Calculated properties

(101)-oriented alpha-cristobalite SiO<sub>2</sub> with 4.9 Q3 Si-OH surface sites per nm², band of the Si-O stretch of OH bonded to Si (mixed with the motion of the slab's own bonds; the higher in wavenumber of 2 such; 2 modes per cell) at the reacting site after the step O-Ru(C5H5)* + HCOOH → O-Ru(O2CH)* + CpH (earlier: RuCp2 binds at O-H and loses Cp as CpH), 1.6 nm² cell by PBEsol (remark: the product may have lower forms) -> ⟨d⟩ of the stretching bonds 1.624 angstrom